polar orthorhombic (Pca21) HfO2 with Sr on 3.12% of the cation sites and compensating vacancies on 1.56% of the O sites, (111) film at -3% biaxial strain, one quasi-random Hf31SrO63 cell, uniform polarization reversal with the polar and spacer layers swapping roles; r2SCAN+rVV10; average volume per cation in the transition-state structure 33.05 Å3; computed VBM–CBM gap (at the transition state) 4.30 eV
w-ZnO:Mg with Mg at 33.3% of cation sites, (0001)-oriented film at +3% biaxial strain, single Zn₃₂Mg₁₆O₄₈ special quasirandom structure, lowest unconstrained polarization-switching path found for 48 formula units; r2SCAN+rVV10; average volume per cation in the transition-state structure 23.43 Å3; c/a ratio at the transition state 1.457; computed VBM–CBM gap (at the transition state) 2.12 eV
w-Al₀.₆₇Sc₀.₃₃N:Ga with Ga at 50% of cation sites, zero stress, single Ga₂₄Sc₁₆Al₈N₄₈ SQS, homogeneous polarization switching via the nonpolar h-BN-like phase; r2SCAN+rVV10; average volume per cation in the transition-state structure 23.01 Å3; c/a ratio at the transition state 1.300; computed VBM–CBM gap (at the transition state) 2.21 eV
HfO₂:Ba (Pca2₁, 3.12% cation-site substitution, 1.56% of O sites vacant for charge balance), in-plane lattice fixed to the polar phase's (001) plane at -3% biaxial strain, most stable orientation of this phase, one Hf₃₁BaO₆₃ special quasirandom structure; r2SCAN+rVV10; cell volume divided by the number of cation sites 32.91 Å3; average biaxial film stress σ_f (compressive negative) -4.8 GPa
orthorhombic Pca2_1 HfO₂ doped with Sn on 6.25% of the cation sites, with uncompensated vacancies on 3.12% of the O sites, zero pressure, one Hf₃₀Sn₂O₆₂ SQS; r2SCAN+rVV10; cell volume divided by the number of cation sites 33.23 Å3; ⟨δ_polar⟩ of the anions from fluorite sites 0.276 Å
wurtzite GaN with Sc on 25% of the cation sites, with the dopants filling whole columns along c, stress-free, Ga36Sc12N48 cell, lowest unconstrained path found for polarization reversal in 48 formula units; r2SCAN+rVV10; average volume per cation in the transition-state structure 24.52 Å3; c/a ratio at the transition state 1.608; computed VBM–CBM gap (at the transition state) 2.53 eV
antipolar Pbca phase of Hf₀.₅Zr₀.₅O₂, in-plane lattice fixed to the polar phase's (111) plane at -3% biaxial strain, most stable orientation of this phase, one Hf₁₆Zr₁₆O₆₄ special quasirandom structure; r2SCAN+rVV10; cell volume divided by the number of cation sites 32.17 Å3; average biaxial film stress σ_f (compressive negative) -13.2 GPa
wurtzite GaN doped with Be on 18.8% of cation sites and charge-compensated by vacancies on 6.25% of the N sites, zero stress, single Ga₃₉Be₉N₄₅ SQS, homogeneous polarization switching via the nonpolar h-BN-like phase; r2SCAN+rVV10; average volume per cation in the transition-state structure 21.10 Å3; c/a ratio at the transition state 1.390; computed VBM–CBM gap (at the transition state) 1.35 eV
zinc and silicon co-doped AlN, hexagonal BN-like polymorph with planarity enforced, 12.5% and 12.5% of cation sites respectively, zero pressure, one Al₃₆Zn₆Si₆N₄₈ SQS; r2SCAN+rVV10; cell volume divided by the number of cation sites 19.55 Å3; axial ratio 1.273
w-Al₀.₆₇Sc₀.₃₃N:Gd with Gd at 4.17% of cation sites, unstressed, one Al₃₀Sc₁₆Gd₂N₄₈ SQS, +P to −P along the lowest unconstrained path located, 48 f.u. switched; r2SCAN+rVV10 (remark: 4f levels left out); average volume per cation in the transition-state structure 23.77 Å3; c/a ratio at the transition state 1.494; computed VBM–CBM gap (at the transition state) 2.86 eV
wurtzite AlN with 8.33% Mg and 8.33% Si on the cation sublattice, (0001) thin film under +1% biaxial strain, one quasirandom Al₄₀Mg₄Si₄N₄₈ supercell; r2SCAN+rVV10; cell volume divided by the number of cation sites 21.15 Å3; axial ratio 1.577; average internal structural parameter u 0.3845; average biaxial film stress σ_f (compressive negative) 4.4 GPa
orthorhombic Pca21 HfO₂ in which Ce occupies 12.5% of the cation sites as a cluster of neighbouring dopants, unstrained Hf₂₈Ce₄O₆₄ supercell; r2SCAN+rVV10; cell volume divided by the number of cation sites 34.13 Å3; ⟨δ_polar⟩ of the anions from fluorite sites 0.267 Å
w-GaN:Sc with Sc at 50% of cation sites, uniform switching path through layered-hexagonal, (0001) film, ε_biax = -3%, one quasirandom Ga₂₄Sc₂₄N₄₈ cell; r2SCAN+rVV10; average volume per cation in the transition-state structure 22.79 Å3; c/a ratio at the transition state 1.489; computed VBM–CBM gap (at the transition state) 2.06 eV
polar orthorhombic (Pca21) ZrO2 with Y on 6.25% of the cation sites and Ta on 6.25% of the cation sites, stress-free, one quasi-random Zr28Y2Ta2O64 cell, lowest unconstrained path found for polarization reversal in 32 formula units; r2SCAN+rVV10; average volume per cation in the transition-state structure 34.10 Å3; computed VBM–CBM gap (at the transition state) 4.31 eV
polar o-HfO₂ with 18.8% of the cations replaced by Ti, zero pressure, one Hf₂₆Ti₆O₆₄ SQS; r2SCAN+rVV10; cell volume divided by the number of cation sites 32.31 Å3; ⟨δ_polar⟩ of the anions from fluorite sites 0.274 Å
tetragonal (P42/nmc) HfO2 with N on 6.25% of the anion sites and compensating vacancies on 3.12% of the O sites, stress-free, Hf32O58N4 cell; r2SCAN+rVV10 (remark: the tetragonal cell is distorted, and is tetragonal only on average); cell volume divided by the number of cation sites 32.94 Å3